Q: What does r²SCAN give for Zr3Cu(100) surface (No. 123) (2 Zr termination above ZrCu)?
A: The work function is 3.3 eV.

Task: estimate the r²SCAN result for Ni2ZrSb(10-10) surface (No. 194) (Ni2Zr termination above Ni2Zr).
Answer: work function 4.1 eV